At the ωB97M-V//ωB97X-D3(BJ) (ωB97X-V for some structures) level, the product adduct in the gas-phase ligand-exchange reaction of MoOF₄ with AlCl₃ to give MoOClF₃ and AlCl₂F (2S+1 = 1) (remark: not checked against measurements) shows a H(298 K) − ΣH(free reactants, 298 K) of -131.6 kJ/mol.